At the MACE-MPA-0 (machine-learned potential) level, Ir3 Rh3 Ta2 V1 Zn3 in Imm2, #44 shows a volume of 14.6 Å³/atom. According to HSE06 hybrid DFT, Al1 Mo6 Si1 in Pm-3, #200 has a theoretical band gap of 0.00 eV. According to HSE06+D3(BJ), W3S5Se in P3m1 has a volume of 17.1 Å³/atom. At the r2SCAN meta-GGA level, As1 Ba4 O14 Sb3 in C2/m, #12 shows a hole mass (harmonic mean over directions) of 1.554 m_e and a highest zone-centre vibration of the computed cell of 754.6 cm⁻¹.